DFT results

Q: What does r²SCAN+D4 give for CdHg3MgSe5 (space group Imm2) (at 4.5 GPa) (remark: doubtful)?
A: The k (589 nm) is 0.429 and the refractive index at 193 nm is 2.222.

Task: estimate the BLYP result for Pd1 Ru3 Zr8 (space group P4/mmm, #123) (lattice parameters set to Ti8Ru3Pd values).
Answer: density of states within about 0.4 eV of the Fermi energy 0.631 states/eV per atom

Q: What does DFT-PBEsol give for Ir2Co3 (space group I4/mmm)?
A: The formation energy is 0.07 eV per atom.

Q: What does hybrid DFT (HSE06) give for Mn4 Ti5 W1 (space group P4/mmm, #123) (under 4 GPa)?
A: The atomic volume is 13.3 Å³ per atom.

Q: What does DFT (r2SCAN) give for Ge3Sn (space group Fm-3m) (remark: doubtful)?
A: The average band velocity magnitude at EF is 11.48 10⁵ m/s.

Q: What does DFT (r2SCAN) give for Cr5 Ge1 (space group Cmmm, #65) (lattice parameters set to Cr5Si values)?
A: The density of states within about 0.2 eV of the Fermi energy is 0.417 states/eV per atom.

Q: What does MS-PBEl give for Mn5 Ta4 Y1 (space group P4/mmm, #123)?
A: The density of states within about 0.2 eV of the Fermi energy is 0.754 states/eV per atom and the maximum local spin moment is 0.001 μB.

Q: What does PET-MAD-S 1.6 (machine-learned potential) give for Ga1 In1 O6 W1 (space group P-31c, #163)?
A: The C44 is 64.14 GPa, the Poisson's ratio νH in the Hill approximation is 0.319, the longitudinal acoustic velocity (polycrystalline average) is 6.031 km/s, the shear sound speed (polycrystalline) is 3.111 km/s and the Debye characteristic temperature from elastic data is 461.2 K.

Q: What does DFT (r2SCAN) give for Ir3 Y2 Zr1 (space group P4/mmm, #123) (+2% equibiaxial strain in (001))?
A: The strain component in the direction normal to (001) is -1.804 %.

Task: estimate the DFT (r2SCAN) result for Cu2 Ga1 In1 S4 (space group I-42m, #121).
Answer: theoretical bandgap energy 0.61 eV

Q: What does MS-PBEl give for Al1 Co4 Fe2 Ga1 (space group P4/nmm, #129) (remark: doubtful: it includes the strain energy of another functional's geometry)?
A: The formation energy is -0.41 eV per atom.

Task: estimate the DFT (r2SCAN) result for Ba1 Sn1 (space group Cmcm, #63).
Answer: formation energy -0.85 eV per atom